Simulation summary

## gaseous RhCp(OH2), name: aqua(cyclopentadienyl)rhodium
B2GP-PLYP-D3(BJ)//ωB97X-D3(BJ) results
remark: not checked against measurements; spin-contaminated
IP_vert: 6.12 eV

## gaseous Ti(SH)4, name: tetrakis(sulfanyl)titanium
PBE0-D3(BJ)//ωB97X-D3(BJ) results
remark: not checked against measurements
IP_vert: 9.50 eV
adiabatic ionization energy: 8.91 eV
vertical electron affinity (VEA): 1.92 eV
adiabatic electron affinity EA_ad: 2.48 eV
anion vertical detachment energy: 2.85 eV

## gaseous Mo(CO)4(N2), name: tetracarbonyl(dinitrogen)molybdenum
PBE0-D3(BJ)//ωB97X-D3(BJ) results
IP_vert: 8.32 eV

## gaseous Ru(CO)3(NMe3), name: tricarbonyl(trimethylamine)ruthenium
B2GP-PLYP-D3(BJ)//ωB97X-D3(BJ) results
remark: not checked against measurements; an electronic state is unsure
IP_vert: 7.86 eV

## gaseous InHF, name: fluorohydridoindium
ωB97M-V//ωB97X-D3(BJ) results
remark: not checked against measurements
IP_vert: 8.74 eV
adiabatic ionization energy: 7.66 eV
vertical electron affinity (VEA): 1.62 eV
adiabatic electron affinity EA_ad: 1.99 eV
anion vertical detachment energy: 2.22 eV

## gaseous InMe2Et, name: ethyldimethylindium
r2SCAN-D4//ωB97X-D3(BJ) results
remark: not checked against measurements
IP_vert: 8.24 eV
adiabatic ionization energy: 7.30 eV
adiabatic electron affinity EA_ad: 0.38 eV
anion vertical detachment energy: 1.05 eV

## gaseous BiPh, name: phenylbismuth
r2SCAN-D4//ωB97X-D3(BJ) results
remark: not checked against measurements
IP_vert: 7.28 eV
adiabatic ionization energy: 7.28 eV
vertical electron affinity (VEA): 1.24 eV
adiabatic electron affinity EA_ad: 1.26 eV
anion vertical detachment energy: 1.23 eV

## gaseous SiH2BrI, name: bromoiodosilane
PBE0-D3(BJ)//ωB97X-D3(BJ) results
IP_vert: 9.76 eV
adiabatic ionization energy: 9.55 eV

## gaseous SnH3(SMe), name: trihydrido(methanethiolato)tin
ωB97M-V//ωB97X-D3(BJ) results
remark: not checked against measurements
IP_vert: 8.90 eV
adiabatic ionization energy: 8.56 eV
adiabatic electron affinity EA_ad: 0.18 eV
anion vertical detachment energy: 1.56 eV

## gaseous RuCp(CO), name: carbonyl(cyclopentadienyl)ruthenium
r2SCAN-D4//ωB97X-D3(BJ) results
remark: not checked against measurements
IP_vert: 6.69 eV
adiabatic ionization energy: 6.59 eV
vertical electron affinity (VEA): 1.05 eV
adiabatic electron affinity EA_ad: 1.34 eV
anion vertical detachment energy: 1.49 eV

## gaseous InMe3(OH2), name: aquatrimethylindium
CCSD(T)//ωB97X-D3(BJ) results
remark: not checked against measurements
IP_vert: 8.72 eV
adiabatic ionization energy: 7.57 eV
adiabatic EA (anion relaxes to weakly associated fragments): 0.22 eV
E(neutral) − E(anion) at the optimised anion geometry (weakly bound fragments): 1.39 eV

## gaseous AsCl2(NEtMe), name: dichloro(ethylmethylamino)arsine
ωB97M-V//ωB97X-D3(BJ) results
remark: not checked against measurements
IP_vert: 9.05 eV
adiabatic electron affinity EA_ad: 1.32 eV
anion vertical detachment energy: 3.20 eV

## gaseous RuEt(CO)2, name: dicarbonyl(ethyl)ruthenium
PBE0-D3(BJ)//ωB97X-D3(BJ) results
remark: not checked against measurements
IP_vert: 8.43 eV
adiabatic ionization energy: 7.06 eV
vertical electron affinity (VEA): 1.41 eV
adiabatic electron affinity EA_ad: 1.61 eV
anion vertical detachment energy: 1.76 eV

## gaseous Ir(O)H, name: hydridooxoiridium
r2SCAN-D4//ωB97X-D3(BJ) results
remark: not checked against measurements
IP_vert: 9.36 eV
adiabatic ionization energy: 9.34 eV
vertical electron affinity (VEA): 1.75 eV
adiabatic electron affinity EA_ad: 1.98 eV
anion vertical detachment energy: 2.18 eV

## gaseous WFCl5, name: pentachlorofluorotungsten
PBE0-D3(BJ)//ωB97X-D3(BJ) results
remark: not checked against measurements
IP_vert: 10.93 eV
adiabatic ionization energy: 10.18 eV
vertical electron affinity (VEA): 3.83 eV
adiabatic electron affinity EA_ad: 4.04 eV
anion vertical detachment energy: 4.22 eV

## gaseous CBr2, name: dibromomethylene
ωB97M-V//ωB97X-D3(BJ) results
IP_vert: 9.57 eV
adiabatic ionization energy: 8.81 eV